DFT results

When the complex formed by an interstitial H atom and a missing N atom in wurtzite AlN (charge -1, spin 1/2, about C1 symmetry) is calculated with DD-PBE0 on HSE06 geometries, the net spin on all the Al atoms is 0.69 electrons, the net spin on all the H atoms is 0.04 electrons and the net spin on all the N atoms is 0.28 electrons.